Simulation summary

formula; space group; theory; result
Sr₂PbTe₃; #71; r2SCAN+rVV10; "hole effective mass along b 0.096 m0; hole mass along the a-axis 4.5 m0; hole effective mass along c 10 m0"
beryllium sulphide; #160; r²SCAN; "m_h (∥ ab) 1.1 m0; hole effective mass along c 3.1 m0"
BaSrCe2O6; P21/m; r²SCAN; "hole effective mass along [101] 1.6 m0; hole effective mass along b 3.7 m0; hole effective mass along [101̄] 3.7 m0"
C10H19NO; P21; r2SCAN+rVV10; hole mass along the a-axis 7.1 m0
RbLaSe4; P4/nbm; r2SCAN+rVV10; m_h (∥ ab) 0.41 m0
C₈H₈HoNO₉; #2; r2SCAN+rVV10; "hole effective mass at 2 degrees from the crystallographic a direction 7.2 m0; m_h* (11° from b) 30 m0"
Ag₂SnF₆; #136; r²SCAN; "m_h (∥ ab) 4.5 m0; hole effective mass along c 18 m0"
Ca₃Sn₂Si₄O₁₄; #15; r²SCAN; "hole effective mass along c 5.0 m0; hole effective mass along b 24 m0"
LuCm(PO₄)₂; #119; r²SCAN; "m_h (∥ ab) 22 m0; hole effective mass along c 4.2 m0"
CuCdPtO₄; #74; r²SCAN; "hole mass along the a-axis 2.6 m0; hole effective mass along c 2.8 m0; hole effective mass along b 6.0 m0"
SrBeGe₂O₆; #15; r²SCAN; "m* of holes at 14° from the normal to (100) 3.6 m0; hole effective mass along b 6.7 m0; hole band mass in a direction inclined at 14° to [001] 7.7 m0"
Ba₃Pb₂(BO₃)₃Cl; #20; r²SCAN; "hole effective mass along c 0.87 m0; hole mass along the a-axis 1.2 m0; hole effective mass along b 1.7 m0"
LaIn(AsO₄)₂; #82; r²SCAN; "m_h (∥ ab) 3.3 m0; hole effective mass along c 4.7 m0"
CrSiSe₃; #148; r2SCAN+rVV10; "m_h (∥ ab) 0.51 m0; hole effective mass along c 15 m0"
AgMgCo₂F₈; #38; r2SCAN+U; "hole effective mass along b 1.3 m0; hole effective mass along c 16 m0; hole mass along the a-axis 28 m0"
LaNdAl₂O₆; #44; r²SCAN; "hole mass along the a-axis 1.7 m0; hole effective mass along b 1.8 m0; hole effective mass along c 2.0 m0"
BaGeV₂O₈; #147; r²SCAN; "m_h (∥ ab) 3.5 m0; hole effective mass along c 2.6 m0"
Cs₂Hg₃Ge₂S₈; #2; r2SCAN+rVV10; "hole effective mass at 4 degrees from the crystallographic a direction 0.78 m0; m_h* at 21° from [011̄] 4.5 m0; m_h* at 19° from [011] 5.2 m0"
La₇FeBr₁₂; #148; r2SCAN+rVV10; hole effective mass along c 2.5 m0
lead feldspar (PbAl₂Si₂O₈); #15; r²SCAN; "hole band mass in a direction inclined at 4° to [001] 4.6 m0; m* of holes at 4° from the normal to (100) 25 m0"
SiP2S6; R3; r2SCAN+rVV10; "m_h (∥ ab) 1.3 m0; hole effective mass along c 8.0 m0"
(H₃O)₂SnCl₆·8H₂O; #14; r2SCAN+rVV10; hole effective mass along b 3.4 m0
LiBa2As2; C2/m; r2SCAN+rVV10; "hole effective mass along b 0.33 m0; m* of holes at 5° from the normal to (100) 1.1 m0; hole band mass in a direction inclined at 5° to [001] 3.2 m0"
NiMn₃O₈; #166; r2SCAN+U; "m_h (∥ ab) 4.8 m0; hole effective mass along c 6.8 m0"